DFT results

breakdown of RhCl(PF3)2* into RhCl(PF3)* and PF3* on an Rh(211) surface carrying a preadsorbed B layer of 11.2 atoms per nm², lateral cell area: 1.78 nm² / r²SCAN+rVV10//rev-vdW-DF2 (remark: the same calculation in rev-vdW-DF2 missed its lab check on clean surfaces' barriers; the surface itself rearranges; the slab's lower magnetic state isn't used) / energy of the transition state relative to the gas-phase reactant: -4.48 eV
TaC (Fm-3m), I trapped at a vacancy of C / r²SCAN (remark: not checked against measurements; the small cell strains the interstitial, raising its energy; the small cell strains the trapped impurity, raising its energy) / log10 of the vacancies per host atom needed to trap half of the I (100 °C): -71.1 / log10 of the vacancies per host atom needed to trap half of the I (400 °C): -39.1 / log10 of the vacancies per host atom needed to trap half of the I (800 °C): -24.2